DFT results

Zr2BCl [P63/mmc] | phonons alone in PBEsol, at 300 K | electron λ$_{mfp}$(300 K) 12.9 nm
Na2BH4 [P21/m] | phonons alone in PBEsol, at 300 K | electron λ$_{mfp}$(300 K) 6.1 nm
Rh$_{2}$YGe$_{2}$ [I4/mmm] | phonons alone in PBEsol, at 300 K | electron λ$_{mfp}$(300 K) 6.8 nm
Th$_{2}$PPo [R$\bar{3}$m] | phonons alone in PBEsol, at 300 K | electron λ$_{mfp}$(300 K) 6.9 nm
half-Heusler SnAuMg | phonons alone in PBEsol, at 300 K | electron λ$_{mfp}$(300 K) 17.0 nm
CaPdCd [P-62m] | phonons alone in PBEsol, at 300 K | electron λ$_{mfp}$(300 K) 17.0 nm
Zn$_{2}$PdNi [P4/mmm] | phonons alone in PBEsol, at 300 K | electron λ$_{mfp}$(300 K) 28.3 nm
Au$_{2}$Sr$_{2}$GeSi [P$\bar{6}$m2] | phonons alone in PBEsol, at 300 K | electron λ$_{mfp}$(300 K) 5.2 nm
epsilon-hafnium dihydride | phonons alone in PBEsol, at 300 K | electron λ$_{mfp}$(300 K) 16.9 nm
LaCu2Si2 [I4/mmm] | phonons alone in PBEsol, at 300 K | electron λ$_{mfp}$(300 K) 13.2 nm
Ca4PdCd3 [P4/mmm] | phonons alone in PBEsol, at 300 K | electron λ$_{mfp}$(300 K) 9.1 nm
ReMoB [Fmmm] | phonons alone in PBEsol, at 300 K | electron λ$_{mfp}$(300 K) 4.1 nm
Ni3CdInS2 [R-3m] | phonons alone in PBEsol, at 300 K | electron λ$_{mfp}$(300 K) 9.9 nm
Th2AgSb3 [P-4m2] | phonons alone in PBEsol, at 300 K | electron λ$_{mfp}$(300 K) 4.1 nm
InNi$_{2}$Sb [P$\bar{6}$m2] | phonons alone in PBEsol, at 300 K | electron λ$_{mfp}$(300 K) 13.0 nm
Ga$_{5}$OsZr$_{3}$ [P$\bar{6}$2m] | phonons alone in PBEsol, at 300 K | electron λ$_{mfp}$(300 K) 6.6 nm
HfSiS [P4/nmm] | phonons alone in PBEsol, at 300 K | electron λ$_{mfp}$(300 K) 22.0 nm
Pt$_{2}$Ca$_{2}$Li [Immm] | phonons alone in PBEsol, at 300 K | electron λ$_{mfp}$(300 K) 22.8 nm
ZnCuPt$_{2}$ [Fm$\bar{3}$m] | phonons alone in r²SCAN, at 300 K | electron λ$_{mfp}$(300 K) 62.4 nm
PtAlO2 [R-3m] | phonons alone in PBEsol, at 300 K | electron λ$_{mfp}$(300 K) 42.7 nm
ReSi [P213] | phonons alone in PBEsol, at 300 K | electron λ$_{mfp}$(300 K) 2.4 nm
SrPd2Ag3 [P6/mmm] | phonons alone in PBEsol, at 300 K | electron λ$_{mfp}$(300 K) 23.6 nm
In$_{2}$Ti$_{4}$ON [P$\bar{3}$m1] | phonons alone in PBEsol, at 300 K | electron λ$_{mfp}$(300 K) 3.0 nm
hexagonal nickel antimonide | phonons alone in PBEsol, at 300 K | electron λ$_{mfp}$(300 K) 12.2 nm